Formula & Case & Functional & Remark & Initial-state Ga 1s core-level binding energy shift relative to the Ga average in the defect-free film [eV] & Initial-state Ga 1s core-level binding energy shift relative to the same atom in the defect-free structure [eV] \\
\hline
amorphous InGaZnO4 of low density (5.24 g/cm³) & Ga atom (bonded to 4 O; 3.24 Å from the defect) at interstitial H (charge +1; as a hydroxyl; nearest metals Zn at 2.4 Å, In at 2.6 Å, In at 2.9 Å, In at 3.1 Å and Ga at 3.2 Å) & r2SCAN & not checked against measurements; a learned potential made the glass; without the cell's charged background, about 0.2 eV higher per unit of positive charge; with the core hole its sign may differ & 0.04 & 0.08 \\